compound; space group; case; method; remark; result
Nb2Co3Cu; R-3m; neutral Co vacancy, 24-atom cell; r2SCAN; -; "DOS spin polarization near EF 1.55 %; largest on-site spin moment 1.665 μ_B"
tetragonal Fe₅GaAl₄(110) surface; No. 123; 6.0-Å-thick slab; PBEsol; -; theoretical energy gap 0.00 eV
LaMn3Ge2; P63/mmc; (10-10) surface, 3.5 Å film; PBEsol; -; surface energy 1.91 J/m2
Ga5Ge; Cmmm; (010) surface, 11.9 Å film; HSE06; doubtful: it includes the strain energy of another functional's geometry; surface energy 0.54 J/m2